DFT results

At the rev-vdW-DF2 level, the reaction Ir(cyclo[CCHCHCHCH])(C2H4)2* → Ir(C2H4)2* + cyclo[CCHCHCHCH]* on Ir(100) (remark: this method missed its lab check; an adsorbate's ring lies on the surface, and has nearly left its metal) shows a reaction barrier measured from the adsorbed reactant of 0.49 eV.
At the RPBE//rev-vdW-DF2 level, the reaction Cu(hfac)(cod)* → Cu(cyclo[CCH2CH2CHCHCH2CH2CH])(hfac)* + H* on Al-terminated θ-CuAl2(001) precovered with 13.7 H per nm² (1.83 nm² cell, cod: 1,5-cyclooctadiene, hfac: hexafluoroacetylacetonate) (remark: the surface itself rearranges; the layer rearranges into a higher form than its reference, and a lower one may exist; an adsorbed state may be short-lived; it may split as it lands; the barrier may be too high, as the path starts above the reactants' lowest state; may include a further rebuilding of the surface; a lower path, on which other bonds change too, may exist) shows a reaction barrier measured from the adsorbed reactant of 3.16 eV.
At the r2SCAN+rVV10//rev-vdW-DF2 level, bond scission in SiH3N(CH3)2* to give N(CH3)2* and SiH3* on Si-terminated NiSi2(111) with a pre-existing Cl adlayer of 8.7 atoms per nm² (periodic surface cell of 1.15 square nanometres) (remark: the same calculation in rev-vdW-DF2 missed its lab check on clean surfaces' barriers; the surface itself rearranges) shows a reaction barrier measured from the adsorbed reactant of 3.43 eV and a transition-state energy relative to the gas-phase reactant of 3.05 eV.
According to r2SCAN+rVV10//rev-vdW-DF2, the bond scission of adsorbed OCHCHCO that gives OCCHCO* and H* on rhodium (100) (remark: the same calculation in rev-vdW-DF2 missed its lab check) has a reaction barrier measured from the adsorbed reactant of 0.83 eV and a transition-state energy relative to the gas-phase reactant of -2.70 eV.
At the r2SCAN+rVV10//rev-vdW-DF2 level, HCHO* → HCO* + H* on Ru(0001) precovered with 11.8 F/nm² (periodic surface cell of 1.02 square nanometres) (remark: the same calculation in rev-vdW-DF2 missed its lab check on clean surfaces' barriers; the barrier may be far too high, as the path may not begin at the reactant's lowest pose) shows a reaction barrier measured from the adsorbed reactant of 1.18 eV, a reverse activation barrier from the separately adsorbed products of 0.35 eV and a change in transition-state energy from the clean surface, with both energies relative to the gas of 1.41 eV.
At the r2SCAN+rVV10//rev-vdW-DF2 level, the reaction CpH* → (Cp)* + H* on Al-terminated NiAl(100) (remark: the same calculation in rev-vdW-DF2 missed its lab check) shows a reaction barrier measured from the adsorbed reactant of 1.15 eV and a transition-state energy relative to the gas-phase reactant of -1.66 eV.
At the r2SCAN+rVV10//rev-vdW-DF2 level, cleavage of SiH2I2* into SiH2I* + I* on a tetragonal MoSi2(112) slab terminated by Si and pre-covered by 4.0 PF3 per nm² (periodic surface cell of 1.24 square nanometres) (remark: the same calculation in rev-vdW-DF2 missed its lab check on clean surfaces' barriers; the surface itself rearranges; the layer rearranges into a lower form than its reference; an adsorbed state may be short-lived; the layer has a lower arrangement that the search missed; counts from the reactant's rearranged layer; the top may be too high, as its layer is in a higher form than the reactant's; the search may have missed a lower arrangement of the layer; only an estimate, as no saddle converged) shows a reaction barrier measured from the adsorbed reactant of 0.24 eV.
At the rev-vdW-DF2 level, the reaction CO* → C* + O* on Al/Co-terminated CoAl(110) precovered with 6.6 AlCl per nm² (periodic surface cell of 0.91 square nanometres) (remark: this method missed its lab check on clean surfaces' barriers) shows a reaction barrier measured from the adsorbed reactant of 2.11 eV, a reverse activation barrier from the separately adsorbed products of 1.57 eV and a change in transition-state energy from the clean surface, with both energies relative to the gas of 0.28 eV.
According to rev-vdW-DF2, the reaction CH2C* → CH2* + C* on Al/Cu-terminated η2-CuAl(001) (axes b < c < a) (remark: this method missed its lab check) has a reaction barrier measured from the adsorbed reactant of 1.95 eV.
At the r2SCAN+rVV10//rev-vdW-DF2 level, the NiSi(010) surface step SiCl3F(ad) → SiCl2F(ad) + Cl(ad) (Ni/Si-terminated, cell edges b < a < c) (remark: the same calculation in rev-vdW-DF2 missed its lab check) shows a reaction barrier measured from the adsorbed reactant of 0.62 eV and a transition-state energy relative to the gas-phase reactant of 0.18 eV.
At the rev-vdW-DF2 level, Zr(CH3O)(CH3)(ads) → Zr(CH3)(ads) + CH3O(ads) on Al-terminated ZrAl3-type ZrAl3(110) (remark: this method missed its lab check) shows a reaction barrier measured from the adsorbed reactant of 1.16 eV.
At the rev-vdW-DF2 level, the reaction Mo(PhMe)2* → Mo(cyclo[C(CH2)CHCHCHCHCH])(PhMe)* + H* on Mo(110) precovered with 9.1 NH per nm² (1.75 nm² cell) (remark: this method missed its lab check on clean surfaces' barriers; the layer has a lower arrangement that the search missed; the barrier may be too high, as the path starts above the reactants' lowest state; the layer rearranges into a higher form than its reference, and a lower one may exist) shows a reaction barrier measured from the adsorbed reactant of 0.84 eV and a change in transition-state energy from the clean surface, with both energies relative to the gas of 1.61 eV.
According to r2SCAN+rVV10//rev-vdW-DF2, the reaction SiF3* → SiF2* + F* on Si/Ti-terminated Ti5Si3(0001) (remark: the same calculation in rev-vdW-DF2 missed its lab check; run without spin, with rev-vdW-DF2's change with spin added; the program warned about an electronic state) has a reaction barrier measured from the adsorbed reactant of 1.27 eV.
At the optB88-vdW//rev-vdW-DF2 level, the reaction TiCpCl3* → Ti(cyclo[CCHCHCHCH])Cl3* + H* on Al-terminated Al3Ti(110) precovered with 8.6 Cl per nm² (periodic surface cell of 1.4 square nanometres) (remark: the same calculation in rev-vdW-DF2 missed its lab check on clean surfaces' barriers; the surface itself rearranges; an adsorbed state may be short-lived; the layer rearranges into a higher form than its reference, and a lower one may exist; may include a further rebuilding of the surface; the layer is metastable) shows a reaction barrier measured from the adsorbed reactant of 2.16 eV.
According to r2SCAN+rVV10//rev-vdW-DF2, the splitting of surface-bound Ta(CH3OH)(CH3O)2N into surface-bound Ta(CH3O)2N and CH3OH on the nitrogen-terminated (10-11) face of the epsilon phase of TaN (remark: the same calculation in rev-vdW-DF2 missed its lab check; the barrier may be too low, as DFT didn't follow the whole path) has a reaction barrier measured from the adsorbed reactant of 0.36 eV.
At the RPBE//rev-vdW-DF2 level, the reaction PtCl2(CO)2* → PtCl2(CO)* + CO* on Si-terminated PtSi(011) (axes b < a < c) precovered with 3.8 N(CH3)2 per nm² (periodic surface cell of 1.58 square nanometres) (remark: an adsorbed state may be short-lived; it may split as it lands; DFT didn't follow the whole path; the reactant is unbound in this method, so this means little) shows a reaction barrier measured from the adsorbed reactant of 0.78 eV.
At the RPBE//rev-vdW-DF2 level, Co(CO)2(NO)(ads) → Co(CO)2(ads) + NO(ads) on Co(0001) (remark: a ligand is bound by another atom than usual) shows a reaction barrier measured from the adsorbed reactant of 0.03 eV.
At the RPBE//rev-vdW-DF2 level, the reaction Si3H8* → SiH3SiH2* + SiH3* on Si-terminated C54-TiSi2(111) precovered with 3.9 (Cp) per nm² (1.82 nm² cell) (remark: it may split as it lands; the layer has a lower arrangement that the search missed; the saddle has no imaginary mode on a rigid slab; the layer rearranges into a higher form than its reference, and a lower one may exist; DFT didn't follow the whole path; the reactant is unbound in this method, so this means little) shows a reaction barrier measured from the adsorbed reactant of 3.56 eV.
According to optB88-vdW//rev-vdW-DF2, the reaction Sc(Me-amd)Cp2* → Sc(CH3NC(CH3)NCH2)Cp2* + H* on Al/Sc-terminated Al3Sc(111) precovered with 10.3 Sc per nm² (2.03 nm² cell, Me-amd: N,N'-dimethylacetamidinate) (remark: the same calculation in rev-vdW-DF2 missed its lab check on clean surfaces' barriers; the program warned about an electronic state; an adsorbate's ring lies on the surface, and has nearly left its metal; an adsorbed state may be short-lived; it may split as it lands; further bonds break past the saddle) has a reaction barrier measured from the adsorbed reactant of 0.18 eV.
According to r2SCAN+rVV10//rev-vdW-DF2, the reaction Al(EtCp)* → Al* + (EtCp)* on Al-terminated Ni2Al3(10-11) (remark: the same calculation in rev-vdW-DF2 missed its lab check; DFT didn't follow the whole path) has a reaction barrier measured from the adsorbed reactant of 0.83 eV and a transition-state energy relative to the gas-phase reactant of -1.30 eV.
According to rev-vdW-DF2, *PH2 → *PH + *H on Mo5Si3(110) (Si-terminated) (remark: this method missed its lab check; the barrier may be too low, as DFT didn't follow the whole path) has a reaction barrier measured from the adsorbed reactant of 0.99 eV.
According to r2SCAN+rVV10//rev-vdW-DF2, the reaction Pt(CH3)3(Cp)* → Pt(CH3)3* + (Cp)* on Pt(111) (remark: the same calculation in rev-vdW-DF2 missed its lab check; only an estimate, as no saddle converged) has a reaction barrier measured from the adsorbed reactant of 0.49 eV and a transition-state energy relative to the gas-phase reactant of -1.17 eV.
According to RPBE//rev-vdW-DF2, the reaction Ru(acac)2(CO)* → Ru(acac)(CO)* + acac* on Al/Ru-terminated RuAl(110) (acac: acetylacetonate) has a reaction barrier measured from the adsorbed reactant of 0.19 eV.
At the rev-vdW-DF2 level, the reaction Ti(cyclo[CCHCHCHCH])(Cp)* → Ti(Cp)* + cyclo[CCHCHCHCH]* on N/Ti-terminated TiN(100) (remark: this method missed its lab check) shows a reaction barrier measured from the adsorbed reactant of 1.69 eV.
According to rev-vdW-DF2, the transfer of CH3 from adsorbed Si(CH3)2(OC(CH3)(CHC(CH3)(O))) to the Cu(111) surface to leave adsorbed Si(CH3)(OC(CH3)(CHC(CH3)(O))) (remark: this method missed its lab check) has a reaction barrier measured from the adsorbed reactant of 1.18 eV.
According to RPBE//rev-vdW-DF2, Br loss from SiH3Br* to give SiH3* and Br* on the Si-terminated (210) facet of HfSi (axis convention b < c < a) (remark: it probably has a faster way to split) has a reaction barrier measured from the adsorbed reactant of 0.44 eV and a transition-state energy relative to the gas-phase reactant of -0.38 eV.
At the optB88-vdW//rev-vdW-DF2 level, the reaction Si2Cl6* → 2 SiCl3* on Ni-terminated δ-Ni2Si(100) (axes b < a < c) precovered with 22.9 Ni per nm² (periodic surface cell of 1.05 square nanometres) (remark: the same calculation in rev-vdW-DF2 missed its lab check on clean surfaces' barriers; the path may rise further; only an estimate, as no saddle converged; further bonds break past the saddle) shows a reaction barrier measured from the adsorbed reactant of 0.19 eV and a transition-state energy relative to the gas-phase reactant of -1.12 eV.
According to optB88-vdW//rev-vdW-DF2, the reaction C2H2* → CHC* + H* on Al/Ir-terminated IrAl(110) precovered with 15.6 Al per nm² (1.02 nm² cell) (remark: the same calculation in rev-vdW-DF2 missed its lab check on clean surfaces' barriers) has a reaction barrier measured from the adsorbed reactant of 1.78 eV, a reverse activation barrier from the separately adsorbed products of 0.91 eV, a transition-state energy relative to the gas-phase reactant of -0.37 eV and a change in transition-state energy from the clean surface, with both energies relative to the gas of 0.49 eV.
At the optB88-vdW//rev-vdW-DF2 level, the reaction Si2H6* → 2 SiH3* on Ru/Si-terminated CsCl-type RuSi(110) precovered with 14.4 Si per nm² (periodic surface cell of 0.97 square nanometres) (remark: the same calculation in rev-vdW-DF2 missed its lab check on clean surfaces' barriers; the surface itself rearranges) shows a reaction barrier measured from the adsorbed reactant of 1.25 eV, a reverse activation barrier from the separately adsorbed products of 1.96 eV and a transition-state energy relative to the gas-phase reactant of 0.79 eV.
At the rev-vdW-DF2 level, SiH2Cl2* → SiHCl2* + H* on O-precovered, Si-terminated tetragonal WSi2(112) (14.5 O/nm²) (periodic surface cell of 1.24 square nanometres) (remark: this method missed its lab check on clean surfaces' barriers; the surface itself rearranges; it may split as it lands; the layer has a lower arrangement that the search missed; the barrier may be too high, as the path starts above the reactants' lowest state; the layer rearranges into a higher form than its reference, and a lower one may exist; may include a further rebuilding of the surface) shows a reaction barrier measured from the adsorbed reactant of 2.57 eV.
At the RPBE//rev-vdW-DF2 level, the reaction Co(iPr-amd)2* → Co(iPr-amd)* + iPr-amd* on Si-terminated CoSi2(111) (iPr-amd: N,N'-diisopropylacetamidinate) (remark: may be bound too weakly, as this method favours another spin; the reactant is unbound in this method, so this means little) shows a reaction barrier measured from the adsorbed reactant of 0.22 eV.
According to RPBE//rev-vdW-DF2, Si2H6* → 2 SiH3* over F-covered, Si-terminated TaSi2(10-12) at an F density of 15.7 nm⁻² (periodic surface cell of 1.53 square nanometres) (remark: the surface itself rearranges; the layer rearranges into a lower form than its reference; it may split as it lands; the layer has a lower arrangement that the search missed; the barrier may be too high, as the path starts above the reactants' lowest state; counts from the reactant's rearranged layer; the top may be too high, as its layer is in a higher form than the reactant's; the search may have missed a lower arrangement of the layer; may include a further rebuilding of the surface; a lower path, on which other bonds change too, may exist; the reactant is unbound in this method, so this means little) has a reaction barrier measured from the adsorbed reactant of 2.18 eV.